DFT results

r²SCAN+SOC run on Sb2SiTe4 (R-3m), conduction electrons (remark: The undoped crystal's own electrons and holes change the coefficient by 10 μV/K or more up to 10¹⁹ per cm³ at 300 K, up to 10²⁰ at 600 K and up to 10²⁰ at 900 K, and the second set's often at heavier doping and lower temperature too. Those values, of which some even have their sign reversed, hang on the gap, and on giving electrons and holes the same relaxation time. r2SCAN usually makes a gap too narrow. HSE06 gives these bands a gap of 0.13 eV) finished: (PF/τ)_max (300 K, abs(S) ≥ 100 μV/K) = 7.8 ×10¹⁰ W/(m K² s)
HSE06 hybrid DFT run on Ca2BiF (P21/c), point defect C(Bi) (remark: further charges may be stable) finished: acceptor level (0/-) above E_v = 0.35 eV, acceptor level (0/-) below E_c = 1.21 eV
r2SCAN meta-GGA run on Ni5Rh5Ir2 (C2/m), 193Ir Mössbauer spectrum finished: quadrupole splitting (QS) at the Ir site = -0.49 mm/s, EFG V_zz (Ir) = -3.15 ×10²¹ V/m², electric field gradient asymmetry η at the iridium nucleus = 0.23
DD-RSH-CAM run on příbramite (CuSbSe2) (Pnma), point defect Cr(Cu) finished: donor level (+/0) above E_v = 0.87 eV
r2SCAN meta-GGA run on CoIr (Pnma) finished: magnitude of C_Q(Ir) = 56.8 MHz, highest zero-field quadrupole resonance frequency of the Ir nuclei = 28.5 MHz
r2SCAN meta-GGA run on Pd3PtSi4 (Pm) finished: EFG V_zz (Pt) = 6.85 ×10²¹ V/m², electric field gradient asymmetry η at the platinum nucleus = 0.31
HSE06 hybrid DFT run on Rb6I2Cl3 (C2/m) finished: calculated band gap = 0.60 eV
r2SCAN meta-GGA run on CsPu2O6 (P-1) finished: enthalpy of formation = -2.75 eV atom⁻¹
r²SCAN+rVV10 run on RbCuMnTe2 (I-4m2) finished: √⟨u_c²⟩ of Rb at 298 K = 0.163 Å, r.m.s. amplitude of thermal vibration of Rb transverse to the c-axis at T = 298 K = 0.144 Å, √⟨u_c²⟩ of Cu at 298 K = 0.161 Å, r.m.s. amplitude of thermal vibration of Cu transverse to the c-axis at T = 298 K = 0.152 Å, √⟨u_c²⟩ of Mn at 298 K = 0.128 Å, r.m.s. amplitude of thermal vibration of Mn transverse to the c-axis at T = 298 K = 0.123 Å
HSE06+SOC run on half-Heusler TaCoSn (F-43m), holes finished: absolute Seebeck coefficient S(T = 600 K) at doping level N = 1e+18 cm⁻³ = 826 uV/K, absolute Seebeck coefficient S(T = 600 K) at doping level N = 1e+19 cm⁻³ = 628 uV/K, absolute Seebeck coefficient S(T = 600 K) at doping level N = 1e+20 cm⁻³ = 432 uV/K, absolute Seebeck coefficient S(T = 600 K) at doping level N = 1e+21 cm⁻³ = 248 uV/K
r²SCAN with HSE06 band edges run on NiAs-type BaO (P63/mmc), point defect La(Ba), in the growth environment that most promotes this defect (remark: further charges may be stable) finished: defect formation enthalpy with the Fermi energy at midgap = -1.14 eV
r²SCAN+rVV10 run on BaYAuTe3 (C2/m) finished: EFG V_zz (Au) = 8.87 ×10²¹ V/m², electric field gradient asymmetry η at the gold nucleus = 0.60, magnitude of C_Q(Au) = 117 MHz, highest zero-field quadrupole resonance frequency of the Au nuclei = 62.0 MHz
r²SCAN+rVV10 shifted to the HSE06 gap run on Cs2VAs2 (Ibam) finished: direct absorption coefficient at 589 nm = 7.8 per μm
r²SCAN with HSE06 band edges run on R-Nb2O5 (C2/m), Hf on Nb's site finished: number of unpaired electrons in the +1 charge state = 0.00
r2SCAN meta-GGA run on CaGeS2 (Pmc21) finished: S rms displacement from equilibrium along a, ⟨u_a²⟩^(1/2), at 298 K = 0.092 Å, rms displacement of S along the b axis at 298 K = 0.103 Å, √⟨u_c²⟩ of S at 298 K = 0.098 Å
HSE06+SOC run on Ruddlesden-Popper Ba3Zr2S7 (I4/mmm), mobile holes (h⁺) finished: (PF/τ)_max (300 K, abs(S) ≥ 100 μV/K) = 8.7 ×10¹⁰ W/(m K² s)
r²SCAN+rVV10 run on Pd(111)/SiO2(111) (α-cristobalite type) finished: interfacial separation = 2.57 Å
r²SCAN with HSE06 band edges run on Rb2NaAl6F21 (C2), substitutional vanadium on the aluminum site, 4c site (0.19, 0.22, 0.31) (remark: By its imaginary polar vibration the perfect crystal would distort at 0 K, and these numbers are for the undistorted form) finished: luminescence band width at 300 K for capture of an electron by the defect with charge +1 = 0.89 eV
HSE06+SOC run on Ge/In0.5Al0.5As0.125P0.875, strained to Ge (110) (remark: this method failed a lab check: barrier for electrons) finished: conduction-band offset (In0.5Al0.5As0.125P0.875 minus Ge) = 0.220 eV
r2SCAN meta-GGA run on Rh2AuGe4 (R-3m), 197Au Mössbauer spectrum finished: quadrupole splitting (QS) at the Au site = -2.69 mm/s, EFG V_zz (Au) = -25.3 ×10²¹ V/m², electric field gradient asymmetry η at the gold nucleus = 0.00
r2SCAN meta-GGA run on NbAl3/Ga2AsSb(001) stack finished: interface energy per unit area = 1.45 J/m²
r2SCAN meta-GGA run on Ti5Ru4Au (P4/mmm) finished: EFG V_zz (Au) = -3.72 ×10²¹ V/m², electric field gradient asymmetry η at the gold nucleus = 0.00, magnitude of C_Q(Au) = 49.1 MHz, highest zero-field quadrupole resonance frequency of the Au nuclei = 24.6 MHz
r²SCAN+U+rVV10 run on Cs2NiI4 (P4/mmm) finished: enthalpy of formation = -1.01 eV atom⁻¹
r²SCAN with HSE06 band edges run on SrTiO3 (R-3c), Cl on O's site, in the growth that favours it most (remark: further charges may be stable; By its imaginary polar vibration the perfect crystal would distort at 0 K, and these numbers are for the undistorted form) finished: defect formation enthalpy with the Fermi energy at midgap = 0.83 eV